DFT results

* tetragonal GeO2, Ge-site Rh, charge 0, spin 1/2, about D2h symmetry: HSE spin population summed over all Ge atoms -0.01 electrons, spin population summed over all O atoms 0.32 electrons, spin population summed over all Rh atoms 0.69 electrons